Calculations on monoclinic Cu2Al5 (C2/m) with DFT-r2SCAN yield a resistivity at 300 K of 5 μΩ cm.

Calculations on rhombohedral ordered AlP0.4As0.4Sb0.2 (R3m) (at a pressure of 1.5 GPa) with DFT-HSE06 yield a calculated smallest direct gap of 1.558 eV.

With r2SCAN+D3(BJ), we obtain for Cd2Ga2S5 (P-3m1) (remark: without LO-TO splitting) a highest zone-center phonon of 456 cm-1.

Calculations on tetragonal WPtNi (P4/nmm) with GAM yield a density of states within about 0.2 eV of the Fermi level of 1.266 states/eV per atom, a spin polarisation near the Fermi level of -56.15 % and a largest spin moment on one atom of 0.780 μB.